CuRbCsAs (Pmn2_1, orthorhombic) by DD-r²SCANH with spin-orbit coupling => energy by which the lowest direct gap exceeds the band gap with the DD-r2SCANH functional 0.00 eV
IrTiO4 (Pc, monoclinic), neutral O vacancy defect (Vac_O) by DFT (r2SCAN) => net magnetic moment of the vacancy supercell relative to the pristine supercell 1.04 Bohr magnetons
SnBa3S (Pnma, orthorhombic) by r²SCAN+rVV10 => density 4.52 g/cc, formation energy with respect to competing phases 39 meV atom⁻¹, atomization energy per atom 4.06 eV/atom
cubic Zr2C, NM calculation by DFT (r2SCAN) => density 6.16 g/cc, atomization energy per atom 7.07 eV/atom, D(EF) 0.288 per eV per atom
Ni2CsSi2 (I4/mmm, tetragonal) by DFT (r2SCAN) => density 4.57 g/cc, formation energy with respect to competing phases 231 meV atom⁻¹, atomization energy per atom 4.02 eV/atom, D(EF) 0.50 per eV per atom
Ti2Sc3Ge3 (Pnma, orthorhombic) by DFT (r2SCAN) => mean E_vac for a set of vacancies 1.74 eV
Y6Pd16Si7 (Fm-3m) by DFT (r2SCAN) => net magnetization 0.0 μB per atom
BeGa2O4 (Pnma) by DFT (r2SCAN) => bulk modulus B 220 GPa
CsNdTe2 (R-3m) by hybrid DFT (HSE06) (remark: 4f levels left out) => calculated band gap 1.8 eV
Zr2O5H2 (P2_1/c, monoclinic) by DFT (r2SCAN) => mean atomic volume 10 Å^3/atom
Mg8B12O25Te (P-43m) by DFT (r2SCAN) => net magnetization 0.0 μB per atom
LiCa3CuO6 (R-3c) by DFT (r2SCAN) => ΔEf -2.2 eV/atom
Al2CuPS2 (I-4m2, tetragonal) by derived from HSE06, and from the study of doping limits (r²SCAN, against HSE06's band edges) => doping-limit window width 1.17 eV
BeNi2V (P4/mmm, tetragonal) by DFT (r2SCAN) => net magnetization 0.0 μB per atom
Ga6Zn3Ge3As4P8 (C2, monoclinic) by DFT (r2SCAN) => hydrogenic donor ionization energy ED 20.7 meV, aB* of a hydrogen-like donor 27.6 Å, static relative permittivity εr screening a point charge 12.5
Sn2Pd6B (Fm-3m, cubic) by DFT (r2SCAN) => net magnetization 0.0 μB per atom